Simulation summary

* H-covered 4H-SiC(0001), reaction H* → H(g) (desorption of a radical) at a surface Si atom, 0.98 nm² cell: rev-vdW-DF2//r²SCAN+rVV10 (remark: not checked against measurements) reaction energy for desorption 3.99 eV
* oxidative addition RhCl(CO)(g) + NH3(g) → RhH(NH2)Cl(CO)(g): ωB97X-D3(BJ) net charge on the Rh atom in reactant 1 by Hirshfeld partitioning 0.40 e, d(N–H) of the reacting bond in the second reactant 1.01 Å, N-H Mayer BO (reacting bond, reactant 2) 1.00, Hirshfeld charge at the N center of the second reactant -0.33 e
* the gas-phase reaction [SiMe2]2 → 2 SiMe2: r²SCAN-D4//PBE0-D3(BJ) (remark: not checked against measurements) enthalpy change of dissociation at 298 K 257.0 kJ mol⁻¹
* Mg on Cu's site in amorphous Cu50Ta50, mean over sites: PBEsol on r²SCAN geometries (remark: not checked against measurements; a learned potential made the glass; only 2 sites gave a value; sites were chosen for an easy hop of the host's atom) energy gained on bringing a Cu vacancy from far away to a neighbouring site 0.25 eV
* GaCl3 on wurtzite ZnO(0001) hydroxylated with 5.6 bridging OH per square nanometre, coverage 0.92 per nm², intact: r²SCAN+rVV10 (remark: partly dissociated, with a bond stretched by over 18%; the slab has an unscreened polarization field; at best metastable, as a reacted form is lower in r2SCAN+rVV10; a bond of the surface opens) closest bonding distance of adsorbate Cl to surface Zn 2.31 Å, closest bonding distance of adsorbate Ga to surface O 1.88 Å, largest Ga-Cl bond length change upon adsorption 0.441 Å
* neutral Mo atom interacting with a neutral Os atom in vacuum, lowest electronic state found: scalar-relativistic r²SCAN highest occupied molecular orbital energy at a separation of 1.4 Å -3.67 eV, highest occupied molecular orbital energy at a separation of 1.5 Å -3.73 eV, highest occupied molecular orbital energy at a separation of 1.6 Å -3.80 eV, highest occupied molecular orbital energy at a separation of 1.8 Å -3.99 eV, highest occupied molecular orbital energy at a separation of 2 Å -4.09 eV
* Mo(110) surface with a 1/2 ML (2×1) oxygen overlayer in threefold sites, C atom (bonded to H and 2 C; C-C 1.39 to 1.46 Å) of intact adsorbed MgCp2, coverage 0.89 per nm²: r²SCAN+rVV10 (remark: partly dissociated, with a bond stretched by over 18%) internuclear distance of the carbon-hydrogen bond 1.08 Å, z − z(top heavy atom of the adsorbate-free surface) 1.7 Å
* bixbyite In2O3 (Ia-3), Al on In's site next to C on O's site, charge +2, on the In site with 6 O at 2.13 to 2.23 Å, atom: O with 1 C at 1.29 Å and 2 In at 2.26 to 2.40 Å, 1.3 Å from the defect: PBEsol ΔSCF on r²SCAN geometries (remark: such values missed their lab check; less sure, as charge may have moved towards the hole) ΔE_B(O 1s) relative to the perfect crystal 2.89 eV
* SiO adsorbed on the Ir (111) facet: r²SCAN+rVV10//rev-vdW-DF2 (remark: the same calculation in rev-vdW-DF2 missed its lab check on binding energies) free energy of adsorption with harmonic vibrational contributions at 200 °C and 10 Pa -2.31 eV, free energy of adsorption with harmonic vibrational contributions at 300 °C and 10 Pa -2.07 eV, free energy of adsorption with harmonic vibrational contributions at 400 °C and 10 Pa -1.84 eV
* Si(001)-(2×1):H, reaction GaCH3(g) + H* → GaH(CH3)* (insertion in a surface bond) at a surface Ge atom next to Si, 2.36 nm² cell: transition-state theory on HSE06-D3(BJ)//r²SCAN+rVV10 with a ωB97M-V cluster correction (remark: not checked against measurements) lg(k/s⁻¹) for passage over the barrier from the adsorbed state at 800 °C 6.7, lg(k/s⁻¹) for passage over the barrier from the adsorbed state at 1000 °C 7.6
* clean Pd(111) surface, adsorbed product of the step SiMe3(NMe2) → SiMe3* + NMe2*, coverage 0.95 per nm²: r²SCAN on r²SCAN+rVV10 geometries (remark: the product may have lower forms) work function of the adsorbate-covered surface 4.21 eV
* rutile TiO2, (111) film clamped to the lattice of IrO2, space group Cm: LDA (remark: not checked against measurements; its symmetry isn't settled) total-energy difference (strained minus stress-free cell) 35.4 meV per formula unit, mean in-plane stress (positive for tension) -1.9 GPa, in-plane strain imposed via the basal lattice parameter (positive = tensile) -2.46 %, film in-plane strain set through cell parameter c (positive in tension) 7.55 %
* Sr-Au compound SrAu5 (P6/mmm), r2SCAN structure: PBEsol + Boltzmann transport with a constant mean free path (remark: the same calculation in r2SCAN missed its lab check) ordinary low-field Hall coefficient R_H for B ∥ a at 295 K (negative for electrons) -2.56 ×10⁻¹⁰ m³/C, weak-field ordinary Hall constant at 295 K for a c-axis field (positive if hole-like) -4.98 ×10⁻¹⁰ m³/C, direction-averaged initial slope dρ_H/dB of the ordinary Hall resistivity at 295 K (negative if electron-like) -3.37 ×10⁻¹⁰ m³/C
* clean Ru(0001) surface, reaction Ru(EtCp)(NC4H4) → C11H12NRu* + H* (by C-H scission; Ru(EtCp)(NC4H4) = (ethylcyclopentadienyl)(pyrrolyl)ruthenium) at a full inhibitor layer of acetic acid (bound by AcOH → C2H3O2* + ½ H2; 7.6 per nm²), 1.57 nm² cell, gas at 10 Pa: transition-state theory on rev-vdW-DF2//r²SCAN+rVV10 (remark: not checked against measurements; an inhibitor lifts off the surface, over an unknown barrier; from a constrained structure, not a true saddle; includes a rearrangement of the surface; the final products' energy is unknown; the inhibitors move aside, over an unknown barrier; with estimated vibrations) log10 of the net rate per site in s⁻¹ at 150 °C, for this reaction in the absence of competing ones -69.0, log10 of the net rate per site in s⁻¹ at 250 °C, for this reaction in the absence of competing ones -56.1, log10 of the net rate per site in s⁻¹ at 350 °C, for this reaction in the absence of competing ones -47.3
* antipolar orthorhombic (Pbca) HfO2 with Sc on 12.5% of the cation sites and F on 6.25% of the anion sites, stress-free, one quasi-random Hf28Sc4O60F4 cell: r²SCAN (remark: not checked against measurements) minimum pseudocubic lattice parameter 5.007 Å, b_pc (a_pc ≤ b_pc ≤ c_pc) 5.075 Å, longest cell edge in the pseudocubic setting 5.225 Å
* a free-standing (111) film of 8 cation layers cut from monoclinic (P21/c) HfO2, bare: r²SCAN+rVV10 (remark: not checked against measurements) avg. bond length of surface O (CN = 2) 1.99 Å, Bader partial charge averaged over surface oxygen atoms bridging 2 cations -1.26 e, avg. bond length of surface O (CN = 3) 2.14 Å, Bader partial charge averaged over surface oxygen atoms bridging 3 cations -1.33 e, avg. bond length of surface O (CN = 4) 2.20 Å, Bader partial charge averaged over surface oxygen atoms bridging 4 cations -1.34 e
* (2×1)-reconstructed Si(100) surface with each dimer atom capped by a single F, etch step Cl2(g) → Cl (on a further Si) + Cl (on a further Si), with the surface's Si-Si parted (the first reaction of Cl2 near the Si-Si back bond of (*Si)SiF3; once the site has reacted with 2 F2), 1.18 nm² cell: RPBE//r²SCAN+rVV10 (remark: r2SCAN+rVV10 missed its lab check on barriers; a lower path may exist; another bond may react more easily) E(TS) − E(adsorbed reactants) 0.64 eV, transition-state energy relative to the separated reactants 0.85 eV, backward barrier 3.25 eV, E_a,overall (largest value of later-state energy minus earlier-state energy) 0.85 eV
* gaseous Hf(SH)4⁻, doublet, anion of: tetrakis(sulfanyl)hafnium: ωB97X-D3(BJ) Hf partial atomic charge (Hirshfeld) 0.31 e, net Hirshfeld charge of each SH group -0.33 e, Hirshfeld spin on Hf 0.71, Hirshfeld spin population on each sulfanyl ligand 0.07
* intermediate of the gas-phase ligand exchange Cu(Me-amd) + Al(CH3)3 → Cu(CH3) + Al(Me-amd)(CH3)2, singlet, with both the old and the new bonds; Me-amd: N,N'-dimethylacetamidinate: ωB97X-D3(BJ) Cu-N internuclear distance for the bond broken in going from reactants to products 1.89 Å, bond order (Mayer) of the Cu–N bond broken on going from reactants to products 0.65, Al-C internuclear distance for the bond broken in going from reactants to products 2.33 Å, bond order (Mayer) of the Al–C bond broken on going from reactants to products 0.41, distance between the Cu and C atoms that become bonded in the reaction 1.95 Å, MBO of the Cu–C bond that forms in the reaction 0.77
* wurtzite gallium(III) nitride (P6_3mc), interstitial Pt atom, net spin 1 μB at charge +1 and 0 μB at charge 0: HISS + one-dimensional multiphonon theory with HSE06 coupling (remark: from an extrapolated curve; such values missed their lab check badly, and real capture can be far faster) direct nonradiative multiphonon hole capture cross section at T = 300 K, initial charge state 0 1.1e-19 cm²
* an SnS-type monolayer of GeS, at +2% biaxial strain, relaxed from a polar start: r²SCAN+rVV10 (remark: not checked against measurements) normal component of the 2D stress tensor along armchair (tension-positive convention) 0.67 N/m, 2D normal stress along the zigzag axis (tension positive, compression negative) 1.31 N/m
* bare Cu(111), ordered monolayer of the thiol C7H8S (R-SH → RS* + ½ H2, R = benzyl): BEEF-vdW on rev-vdW-DF2 geometries (remark: this kind of calculation missed its lab check; without the metal adatoms that real thiolates bind) optimal packing density among 3.64, 4.55 and 5.21 (lowest energy per molecule) 4.55 molecules/nm²
* solid W(C4H6)3 (C4H6 has SMILES C=CC=C), molecular crystal, space group P63/m, 2 formula units per primitive cell, hypothetical packing copied from the Mo analogue, an ordered model of a disordered crystal: rev-vdW-DF2 (remark: this method missed its lab check on differences between like compounds; this functional's sublimation energies depend on the pseudopotentials) energy of sublimation in the static-lattice approximation 95.6 kJ mol⁻¹, latent heat of sublimation at 298 K 90.8 kJ mol⁻¹, cohesive energy of the crystal relative to unrelaxed molecules 96.5 kJ mol⁻¹, conformational energy change from the in-crystal to the relaxed gas-phase geometry -0.9 kJ mol⁻¹
* B3-type AlN with cation-site occupancies of 4.17% Mg and 4.17% Hf, stress-free, one quasi-random Al44Mg2Hf2N48 cell: LDA (remark: not checked against measurements) total energy difference with respect to the wurtzite phase 62.2 meV per formula unit
* the gas-phase dissociative ionization e⁻ + ScCl3(NH3) → ScCl3 + NH3⁺ + 2 e⁻: PBE0-D3(BJ)//ωB97X-D3(BJ) (remark: not checked against measurements) 0 K thermochemical threshold energy 11.57 eV
* oxygen vacancy with incorporated chlorine near the interface between amorphous Al2O3 and the amorphous InGaZnO4 beneath it, 2.0 Å into the amorphous Al2O3 from interface 1: HSE06 (remark: one site in one model) net spin magnetic moment in charge state +1 0.00 μ_B, nearest-neighbour distance of the Cl atom (Cl–Al), q = +1 2.178 Å, net atomic charge on the Cl atom from IAO population analysis, charge state +1 -0.14 e
* Mg-doped tetragonal (P42/nmc) HfO2 with Mg on 3.12% of cation sites and compensating vacancies on 1.56% of O sites, clamped to the polar phase's (111) plane at -2% biaxial strain, in its own lowest orientation, one quasi-random Hf31MgO63 cell: r²SCAN (remark: not checked against measurements; the tetragonal cell is distorted, and is tetragonal only on average) mean high-frequency relative permittivity 4.64
* HfZrO4 (Cmmm), P on O's site, on the 4g site with 1 Hf + 2 Zr neighbours at a mean 2.10 Å: r²SCAN phosphorus Bader net charge at a total defect charge of +5 2.33 e, phosphorus Bader net charge at a total defect charge of +3 1.06 e, phosphorus Bader net charge at a total defect charge of -1 -1.41 e
* silicon dangling bond back-bonded to three silicon atoms near the interface of Si2N2O with Si(001), 1.0 Å into the Si from interface 2, total charge 0, reaction: Si-H → H in one of that atom's back bonds: HISS (remark: one path at one site in one model; the same calculation in HSE06 missed its lab check) forward barrier height 1.84 eV, backward barrier 0.33 eV, ΔE_rxn 1.51 eV
* C (Fd-3m), O on C's site: r²SCAN d_NN(O–C) at q = +1 1.55 Å, magnitude of the O displacement from its lattice site for defect charge +1 0.25 Å, d_NN(O–C) at q = -2 1.37 Å, magnitude of the O displacement from its lattice site for defect charge -2 0.45 Å
* Si-on-N defect at an inner N position in a single layer of MoSi2N4 in vacuum: dielectric-dependent range-separated hybrid r²SCAN thermodynamically stable charge state with the Fermi level at mid-gap -1 e, highest stable charge state 0.00 e, minimum stable defect charge q_min -1 e
* amorphous In-Ga-Zn oxide (In:Ga:Zn = 1:4:1), O atom (neighbours Ga at 1.81 Å (which has 3 O), Ga at 1.93 Å (5 O), Zn at 2.07 Å (5 O), Ga at 2.28 Å (5 O); 3.01 Å from the defect) at an O vacancy (charge +1; the missing O was bonded to 2 Ga and 1 Zn; nearest metals Ga at 1.8 Å, Ga at 1.9 Å, Zn at 2.2 Å, Zn at 3.6 Å and Zn at 3.7 Å): LAK on r²SCAN geometries (remark: not checked against measurements; a learned potential made the glass; this form is never the stable one in HSE06) ¹⁷O Fermi contact term -24.6 MHz, principal ¹⁷O hyperfine coupling constant of smallest magnitude -14.5 MHz, intermediate-magnitude principal component of the oxygen-17 hyperfine interaction -14.8 MHz, principal value of A(¹⁷O) with the largest magnitude -44.3 MHz